First-principles data

formula; system; functional; remark; Ga 1s binding energy shift in the initial-state approximation, relative to the Ga mean in the pristine film [eV]; initial-state ΔBE(Ga 1s) vs. the same atom without the defect [eV]
amorphous InGaZnO4; "Ga atom (bonded to 5 O; 2.91 Å from the defect) at an O vacancy holding two H (charge +2; as one H on metal and a hydroxyl; the missing O was bonded to 2 In and 1 Zn; nearest metals In at 2.0 Å, In at 2.3 Å, Zn at 2.7 Å, Ga at 3.4 Å and Ga at 3.6 Å)"; r2SCAN meta-GGA; "not checked against measurements; a learned potential made the glass; the structure isn't a minimum in HSE06; without the cell's charged background, about 0.2 eV higher per unit of positive charge; with the core hole its sign may differ"; 0.05; 0.12
amorphous In-Ga-Zn oxide (In:Ga:Zn = 4:2:3); "Ga atom (bonded to 4 O; 3.02 Å from the defect) at an O vacancy holding one H (charge +1; as H on metal; the missing O was bonded to 3 In; nearest metals In at 2.0 Å, In at 2.2 Å, In at 2.2 Å, Ga at 3.0 Å and Zn at 3.1 Å)"; r2SCAN meta-GGA; "not checked against measurements; a learned potential made the glass; without the cell's charged background, about 0.2 eV higher per unit of positive charge; with the core hole its sign may differ"; -0.28; 0.24
amorphous 1:2:1 indium-gallium-zinc oxide; "Ga atom (bonded to 4 O; 3.16 Å from the defect) at an O vacancy holding one H (charge -1; as H on metal; the missing O was bonded to 1 In, 1 Ga and 1 Zn; nearest metals In at 2.0 Å, Zn at 2.1 Å, Ga at 2.6 Å, Ga at 3.2 Å and Zn at 3.5 Å)"; r2SCAN meta-GGA; "not checked against measurements; a learned potential made the glass; metals trap two of the electrons, and in HSE06 such forms are almost never as stable as charge +1; includes a lasting rearrangement of the glass; without the cell's charged background, about 0.2 eV higher per unit of positive charge; with the core hole its sign may differ"; 0.11; 0.21
Ga₂O₃ (amorphous); "Ga atom (neighbours O at 1.82, 1.84, 1.86 and 1.91 Å; nearest metal Ga at 2.97 Å; 2.85 Å from the defect) at an O vacancy (charge +2; the missing O was bonded to 3 Ga; nearest metals Ga at 2.6 Å, Ga at 2.8 Å, Ga at 2.8 Å, Ga at 3.0 Å and Ga at 3.2 Å)"; r2SCAN meta-GGA; "not checked against measurements; a learned potential made the glass; without the cell's charged background, about 0.2 eV higher per unit of positive charge; with the core hole its sign may differ"; 0.60; 0.47